compound  symmetry  case  theory  remark  result  experiment
Al₂Fe₃Th  P6/mmm  (112̄1) surface plane  r²SCAN  -  vacuum work function 3.9 eV  -
Ga₃Y₆O₂  I4/mmm  -  r²SCAN+rVV10  -  calculated Eg 0.0 eV  -
Ge₂SiSe₆  C2/c  -  DD-r²SCANH with spin-orbit coupling  -  calculated Eg 2.4 eV  -
Co₇Sc₃B₂  P6₃/mmc  -  r²SCAN  -  formation energy from the elements -0.3 eV atom⁻¹  -
GaPd₅P  P4/mmm  (112) surface plane  the study of adsorption in HSE06 (starting from r²SCAN's structures)  -  adsorption energy E_ads of H at the HSE06 level -0.75 eV  -
Ba₃P₆O₆N₈  P3̄  -  r²SCAN  -  ρ 4.43 g/cm³; formation energy ΔEcp relative to the most competing phases -69 meV/atom; energy of cohesion 5.35 eV atom⁻¹  -
CrFe₄LaSr₄O₁₅  Cm  -  r²SCAN  -  K0 171 GPa  -
Ru₂Lu₂O₇  Fd3̄m  C interstitial (Cᵢ)  r²SCAN  -  relaxation volume Ω_rel of an interstitial carbon atom 6.3 Å3; total magnetic moment of the cell with one extra C atom relative to the pristine cell 2 μ_B  -
rhombohedral mercury  -  (0001) surface plane  r²SCAN+rVV10  -  vacuum work function 4.7 eV  Hg (solid, R-3m): work function 4.49 eV
Re₂TaTi₆  C2/m  (310) surface plane  r²SCAN  -  vacuum work function 4.5 eV  -
Ga₂CuSc₃  P3̄m1  -  r²SCAN+rVV10  -  ρ 5.21 g/cm³; formation energy ΔEcp relative to the most competing phases 30 meV/atom; energy of cohesion 4.36 eV atom⁻¹; total DOS at the Fermi energy 0.56 per eV per atom  -
AlPt₄Fe₃  Pmmm  -  r²SCAN  -  atomic volume 14 Å3/atom  -
La5MgIn3  P63/mcm  (10-10) surface  r²SCAN  on (10−10), next to La  kinetic barrier to dissociation of surface-bound H₂O with the r2SCAN meta-GGA 0.16 eV; ETS for H₂O dissociation in r2SCAN -0.687 eV  -
beta-gallium(III) selenide  -  neutral Se vacancy defect (Vac_Se), Se-rich  r²SCANh  -  defect formation energy 1.8 eV  -
Zn₁₁La₃  Immm  (110) surface plane  r²SCAN+rVV10  -  surface energy 1.3 J/m²  -
bismuth oxysulfide  Pnnm  (010) surface plane  r²SCAN  -  ionization potential (IP) 5.7 eV  -
Ta2CoSi2  C2/m  -  r²SCAN  -  maximum local magnetic moment 0.62 μ_B; saturation magnetic polarisation Js 0.00 T; magnitude of the spin polarization at the Fermi level 0.00 %; FM stabilisation energy against the most favourable competing order -20 meV per magnetic atom  -
RhCaSi₃  I4mm  -  r²SCAN  -  atomic volume 17 Å3/atom  -
Ti₁₂ZrHf₃Ba₁₆O₄₈  I4mm  -  HSEsol  -  calculated Eg 3.6 eV  -
CuCSeO₃F₃  R3̄  -  r²SCAN+rVV10  -  ρ 3.55 g/cm³; formation energy ΔEcp relative to the most competing phases 474 meV/atom; energy of cohesion 3.86 eV atom⁻¹  -
Au₂HgSiSe₂S₂  C2  (100) surface plane  r²SCAN  on (100), next to Au  ΔE‡_diss from H₂(g) (r²SCAN) 0.947 eV; EFS(H₂ dissociation, adjacent fragments, r²SCAN) 0.69 eV; ETS for H₂ dissociation in r2SCAN 0.95 eV  -
AlInAu₂  P2₁/m  neutral In vacancy defect (Vac_In)  r²SCAN  -  change in net magnetic moment per vacancy 0.00 μ_B  -
CuBa₂F₆  Cmce  -  r²SCAN+U+rVV10  -  calculated Eg 2.8 eV  -
K4CdAs2  R-3m  -  r²SCAN  -  formation energy from the elements -0.6 eV atom⁻¹  -
GaCo₂Nd₂  Immm  (001) surface plane  r²SCAN  -  surface energy 0.8 J/m²  -
YCuSb2  P4/nmm  (100) surface  learned potential, on a structure that it relaxed and DFT didn't  -  OH adsorption energy E_ads by machine-learned force field (MLFF-optimised geometry, not re-optimised with DFT) -1.92 eV  -
Mo₂MgO₄  Fd3̄m  -  r²SCANh  -  calculated minimum direct band gap 2.49 eV; ρ 5.70 g/cm³; formation energy ΔEcp relative to the most competing phases 119 meV/atom  -
Pb₄Ga  I4/m  H interstitial (Hᵢ)  r²SCAN  -  total magnetic moment of the cell with one extra H atom relative to the pristine cell 0.00 μ_B  -
CoZrSc₂  Cmcm  (041) surface plane, no spin  r²SCAN  -  vacuum work function 3.2 eV  -
Ga₄GeSb₂Te  I4̄2m  (102) surface plane  r²SCAN+rVV10  -  surface energy 0.7 J/m²  -
Ca₂Si₅N₈  Cc  -  r²SCAN  -  ρ 3.07 g/cm³; formation energy ΔEcp relative to the most competing phases -38 meV/atom; energy of cohesion 5.79 eV atom⁻¹  -
V₃SrO₇  Pmmn  (101) surface plane  r²SCAN+U  -  surface energy 0.7 J/m²  -